{"formula": "BaHo₂NiO₅", "sg": "Immm", "case": "(112) facet", "xc": "r2SCAN+U", "surface energy γ [J/m²]": 1.26}
{"formula": "Pt₇Sn", "sg": "Fm3̄m", "xc": "DFT-r2SCAN", "attenuation length at a wavelength of 30.4 nm from time-dependent DFT [nm]": 8.8, "attenuation length at a wavelength of 58.4 nm from time-dependent DFT [nm]": 4.6, "R(30.4 nm) from TDDFT [%]": 3, "R(58.4 nm) from TDDFT [%]": 24.4}